DFT results

Formula	System	Method	Remark	Result
tetragonal (P42/nmc) HfO2 with Mg on 3.12% of the cation sites and compensating vacancies on 1.56% of the O sites	clamped to the polar phase's (001) plane at -1% biaxial strain, in its own lowest orientation, one quasi-random Hf31MgO63 cell	r²SCAN+rVV10	this method missed its lab check; the tetragonal cell is distorted, and is tetragonal only on average	ε$_{r}$^S (static, mean) 26.7; out-of-plane static permittivity at fixed strain, fourfold axis in plane 31.8; minimum principal value of the static relative permittivity tensor at fixed strain 20.0; intermediate principal value of the clamped static dielectric tensor 25.6; ε$_{max}$^S (static, largest principal value) 34.4
tetragonal (P42/nmc) ZrO2 with N on 1.56% of the anion sites and F on 1.56% of the anion sites	stress-free, Zr32O62NF cell	LDA	the same calculation in r2SCAN+rVV10 missed its lab check	ε$_{r}$^S (static, mean) 40.5; minimum principal value of the static relative permittivity tensor at fixed strain 20.6; intermediate principal value of the clamped static dielectric tensor 49.1; ε$_{max}$^S (static, largest principal value) 51.9
tetragonal (P42/nmc) ZrO2 with Sc on 3.12% of the cation sites and Nb on 3.12% of the cation sites	stress-free, one quasi-random Zr30ScNbO64 cell	r2SCAN	the same calculation in r2SCAN+rVV10 missed its lab check	ε$_{r}$^S (static, mean) 58.9; minimum principal value of the static relative permittivity tensor at fixed strain 18.3; intermediate principal value of the clamped static dielectric tensor 78.1; ε$_{max}$^S (static, largest principal value) 80.2
perovskite CaTiO3 with 1 Ga for Ti and 1 F for O in 8 formula units	lowest arrangement found, stress-free, space group P1, pseudocubic axes a ≤ b ≤ c, single domain at 0 K and fixed strain	r²SCAN+rVV10 with PBEsol's Born charges and ε∞	this method missed its lab check; functionals disagree on how polar it is; the cell is polar, so this may be a frozen ferroelectric's response; r2SCAN+rVV10 overestimates undoped CaTiO3's permittivity	average static dielectric constant 176; static relative permittivity along the a axis 114; static relative permittivity along the b axis 180; ε$_{c}$(0) 234